Computed values

the reaction Rh(acac)(cod)* → Rh(acac)* + cod* on Rh(211) precovered with 5.6 Al per nm² (1.78 nm² cell, acac: acetylacetonate, cod: 1,5-cyclooctadiene) was studied in harmonic transition-state theory on optB88-vdW//rev-vdW-DF2 (remark: the same calculation in rev-vdW-DF2 missed its lab check on clean surfaces' barriers; may be too fast, as any rise to the separated fragments isn't counted), where its log10 of the fraction of gas-phase collisions with the surface that lead to reaction at 300 °C equals 0.0.

the reaction Ni(dmap)2* → Ni(CH3N(CH3)CH2C(CH3)O)(dmap)* + H* on Al/Ni-terminated NiAl(110) precovered with 7.3 CH3 per nm² (1.64 nm² cell, dmap: 1-dimethylamino-2-propoxide) was studied in harmonic transition-state theory on RPBE//rev-vdW-DF2 (remark: may be too fast, as any rise to the separated fragments isn't counted), where its log10 of the reactive sticking coefficient at 300 °C, neglecting site blocking by the layer equals -25.7.

the reaction AlH3(N(CH3)3)* → AlH2(N(CH3)3)* + H* on Al/Sc-terminated Al3Sc(111) precovered with 2.5 Me-amd per nm² (2.03 nm² cell, Me-amd: N,N'-dimethylacetamidinate) was studied in harmonic transition-state theory on RPBE//rev-vdW-DF2 (remark: the layer rearranges into a higher form than its reference, and a lower one may exist; may be too fast, as any rise to the separated fragments isn't counted), where its log10 of the reactive sticking coefficient at 300 °C, neglecting site blocking by the layer equals -7.4.

Within harmonic transition-state theory on RPBE//rev-vdW-DF2, the elementary step (CH3)2NNH2* → N(CH3)2* + NH2* on Ru(0001) at an O precoverage of 9.8 nm⁻² (periodic surface cell of 1.02 square nanometres) (remark: any barrier to entering the layer is left out; may be too fast, as any rise to the separated fragments isn't counted) is found to have a log10 of the reactive sticking coefficient at 300 °C, neglecting site blocking by the layer of -7.3.

the dissociation of MoF5* into MoF4* and F* on the Si-terminated (112) surface of tetragonal MoSi2 precovered with 16.9 Si/nm² (periodic surface cell of 1.24 square nanometres) was studied in harmonic transition-state theory on RPBE//rev-vdW-DF2 (remark: the layer has a lower arrangement that the search missed; the surface itself rearranges; counts from the reactant's rearranged layer; no saddle, as the path falls straight to the products; may be too fast, as any rise to the separated fragments isn't counted), where its log10 of the fraction of gas-phase collisions with the surface that lead to reaction at 300 °C equals 0.0.

I transfer to the surface (SiH2I2* → SiH2I* + I*) on the Si-terminated NbSi2(10-12) slab with a preadsorbed F layer of 16.3 atoms nm⁻² (periodic surface cell of 1.53 square nanometres) was studied in harmonic transition-state theory on optB88-vdW//rev-vdW-DF2 (remark: the same calculation in rev-vdW-DF2 missed its lab check on clean surfaces' barriers; the layer has a lower arrangement that the search missed; the surface itself rearranges; the layer rearranges into a higher form than its reference, and a lower one may exist; may include a further rebuilding of the surface; only an estimate, as no saddle converged), where its log10 of the reactive sticking coefficient at 300 °C, neglecting site blocking by the layer equals -19.6.

the reaction HCOOH* → HCO* + OH* on Mo(110) precovered with 10.7 CO per nm² (1.12 nm² cell) was studied in harmonic transition-state theory on RPBE//rev-vdW-DF2 (remark: the barrier may be too high, as the path starts above the reactants' lowest state; any barrier to entering the layer is left out), where its log10 of the reactive sticking coefficient at 300 °C, neglecting site blocking by the layer equals -22.2.

Within harmonic transition-state theory on RPBE//rev-vdW-DF2, the reaction Ir(MeCp)(cod)* → Ir(cod)* + (MeCp)* on Ir(111) precovered with 5.6 NH per nm² (1.61 nm² cell, cod: 1,5-cyclooctadiene) (remark: the layer has a lower arrangement that the search missed; the search may have missed a lower arrangement of the layer; DFT didn't follow the whole path; may be too fast, as any rise to the separated fragments isn't counted) is found to have a log10 of the reactive sticking coefficient at 300 °C, neglecting site blocking by the layer of -32.9.

H transfer to the surface (SiH2Cl2* → SiHCl2* + H*) on the Si-terminated TaSi2(10-12) slab with a preadsorbed Br layer of 7.9 atoms nm⁻² (periodic surface cell of 1.53 square nanometres) was studied in harmonic transition-state theory on r2SCAN+rVV10//rev-vdW-DF2 (remark: the same calculation in rev-vdW-DF2 missed its lab check on clean surfaces' barriers; the layer has a lower arrangement that the search missed; the surface itself rearranges; the layer rearranges into a higher form than its reference, and a lower one may exist; may include a further rebuilding of the surface; the barrier may be far too high, as the top wasn't joined to the reactant; no saddle, as the path falls straight to the products), where its log10 of the reactive sticking coefficient at 300 °C, neglecting site blocking by the layer equals -16.4.

Within harmonic transition-state theory on RPBE//rev-vdW-DF2, the reaction SiH2Cl2* → SiHCl2* + H* on Si-terminated CoSi2(111) precovered with 3.4 acac per nm² (1.49 nm² cell, acac: acetylacetonate) (remark: the layer has a lower arrangement that the search missed; the surface itself rearranges; counts from the reactant's rearranged layer; the top may be too high, as its layer is in a higher form than the reactant's) is found to have a log10 of the reactive sticking coefficient at 300 °C, neglecting site blocking by the layer of -23.6.

Ti(CH3)Cl3* → TiCl3* + CH3* on Al-terminated Al3Ti(110) with 5.7 C2H5 nm⁻² preadsorbed (periodic surface cell of 1.4 square nanometres) was studied in harmonic transition-state theory on RPBE//rev-vdW-DF2 (remark: the program warned about an electronic state; the layer rearranges into a higher form than its reference, and a lower one may exist; a lower path may have been missed; only an estimate, as no saddle converged; may be too fast, as any rise to the separated fragments isn't counted), where its log10 of the reactive sticking coefficient at 300 °C, neglecting site blocking by the layer equals -32.4.

Within harmonic transition-state theory on rev-vdW-DF2, bond cleavage in AlCl3* yielding AlCl2* and Cl* on the Al/Co-terminated (110) facet of CoAl decorated with Co adatoms at 17.6 nm⁻² (periodic surface cell of 0.91 square nanometres) (remark: this method missed its lab check on clean surfaces' barriers; no saddle was found on the path; may be too fast, as any rise to the separated fragments isn't counted; further bonds break past the saddle) is found to have a log10 of the fraction of gas-phase collisions with the surface that lead to reaction at 300 °C of 0.0.

Within harmonic transition-state theory on RPBE//rev-vdW-DF2, the reaction SiH3CH3* → SiH2CH3* + H* on Ru/Si-terminated CsCl-type RuSi(110) precovered with 13.4 O per nm² (0.97 nm² cell) (remark: the layer has a lower arrangement that the search missed; the surface itself rearranges; counts from the reactant's rearranged layer; the top may be too high, as its layer is in a higher form than the reactant's; may include a further rebuilding of the surface; the barrier may be too low, as DFT didn't follow the whole path) is found to have a log10 of the reactive sticking coefficient at 300 °C, neglecting site blocking by the layer of -23.1.

the reaction NiCp2* → Ni(Cp)* + (Cp)* on Ni/Si-terminated NiSi(111) precovered with 1.3 (Cp) per nm² (1.54 nm² cell) was studied in harmonic transition-state theory on rev-vdW-DF2 (remark: this method missed its lab check on clean surfaces' barriers; any barrier to entering the layer is left out; the saddle is mainly another motion than the bond's breaking; may be too fast, as any rise to the separated fragments isn't counted), where its log10 of the reactive sticking coefficient at 300 °C, neglecting site blocking by the layer equals -1.0.

Within harmonic transition-state theory on rev-vdW-DF2, IrF6* ⟶ IrF5* + F* on a 7.6 nm⁻² Si-precovered, Si-terminated IrSi(011) surface (b < a < c) (periodic surface cell of 1.57 square nanometres) (remark: this method missed its lab check on clean surfaces' barriers; the surface itself rearranges; may be too fast, as any rise to the separated fragments isn't counted; further bonds break past the saddle) is found to have a log10 of the fraction of gas-phase collisions with the surface that lead to reaction at 300 °C of 0.0.

the reaction Co(acac)3* → Co(CH3C(O)CHC(CH2)O)(acac)2* + H* on Co/Si-terminated CoSi(100) precovered with 2.6 CH3 per nm² (1.56 nm² cell, acac: acetylacetonate) was studied in harmonic transition-state theory on RPBE//rev-vdW-DF2 (remark: any barrier to entering the layer is left out; may be too fast, as any rise to the separated fragments isn't counted), where its log10 of the reactive sticking coefficient at 300 °C, neglecting site blocking by the layer equals -29.8.

the reaction Pt(CH2CHCH2)2* → Pt(CH2CHCH2)* + CH2CHCH2* on Si-terminated PtSi(011) (axes b < a < c) precovered with 5.7 I per nm² (1.58 nm² cell) was studied in harmonic transition-state theory on r2SCAN+rVV10//rev-vdW-DF2 (remark: the same calculation in rev-vdW-DF2 missed its lab check on clean surfaces' barriers; the layer rearranges into a higher form than its reference, and a lower one may exist; may be too fast, as any rise to the separated fragments isn't counted), where its log10 of the reactive sticking coefficient at 300 °C, neglecting site blocking by the layer equals -1.6.

Within harmonic transition-state theory on r2SCAN+rVV10//rev-vdW-DF2, the reaction RhF6* → RhF5* + F* on Si-terminated MnP-type RhSi(011) (axes b < a < c) precovered with 3.8 N(CH3)2 per nm² (periodic surface cell of 1.58 square nanometres) (remark: the same calculation in rev-vdW-DF2 missed its lab check on clean surfaces' barriers; the layer rearranges into a higher form than its reference, and a lower one may exist; any barrier to entering the layer is left out; may be too fast, as any rise to the separated fragments isn't counted) is found to have a log10 of the reactive sticking coefficient at 300 °C, neglecting site blocking by the layer of 0.0.

the dissociation of MoOCl4* into MoOCl3* and Cl* on the Si-terminated Mo3Si(110) surface precovered with 8.9 Si atoms/nm² (periodic surface cell of 1.35 square nanometres) was studied in harmonic transition-state theory on RPBE//rev-vdW-DF2 (remark: no saddle, as the path falls straight to the products; may be too fast, as any rise to the separated fragments isn't counted), where its log10 of the fraction of gas-phase collisions with the surface that lead to reaction at 300 °C equals 0.0.

Within harmonic transition-state theory on optB88-vdW//rev-vdW-DF2, the reaction Al(CH3)2Cl* → Al(CH3)Cl* + CH3* on Al-terminated RuAl(100) precovered with 2.5 Me-amd per nm² (1.61 nm² cell, Me-amd: N,N'-dimethylacetamidinate) (remark: the same calculation in rev-vdW-DF2 missed its lab check on clean surfaces' barriers; the layer rearranges into a higher form than its reference, and a lower one may exist; any barrier to entering the layer is left out; may be too fast, as any rise to the separated fragments isn't counted) is found to have a log10 of the reactive sticking coefficient at 300 °C, neglecting site blocking by the layer of -1.1.

the reaction WO2Cl2* → WO2Cl* + Cl* on Si-terminated tetragonal WSi2(112) precovered with 4.8 CH3 per nm² (1.24 nm² cell) was studied in harmonic transition-state theory on optB88-vdW//rev-vdW-DF2 (remark: the same calculation in rev-vdW-DF2 missed its lab check on clean surfaces' barriers; the barrier may be far too high, as the path may not begin at the reactant's lowest pose; the saddle has no imaginary mode on a rigid slab; the surface itself rearranges; the layer rearranges into a higher form than its reference, and a lower one may exist; may be too fast, as any rise to the separated fragments isn't counted), where its log10 of the reactive sticking coefficient at 300 °C, neglecting site blocking by the layer equals -4.2.

the reaction SiH3Cl* → SiH2Cl* + H* on Si/Ti-terminated Ti5Si3(0001) was studied in harmonic transition-state theory on r2SCAN+rVV10//rev-vdW-DF2 (remark: the same calculation in rev-vdW-DF2 missed its lab check on barriers; the saddle has no imaginary mode on a rigid slab; run without spin, with rev-vdW-DF2's change with spin added; the program warned about an electronic state; the barrier may be too low, as DFT didn't follow the whole path; it probably has a faster way to split), where its log10 of the fraction of gas-phase collisions with the surface that lead to reaction at 300 °C equals 0.0.